Calculated properties

| Formula | Space group | Method | Result |
|---|---|---|---|
| ordered BaGeAs₀.₅P₁.₅ | C2 | PET-OMat-S (machine-learned potential) | average volume per atom 27 Å^3/atom |
| KAg₃CdC₆N₆ | P312 | PBE0 | calculated lowest direct band-gap energy E_dir 4.296 eV |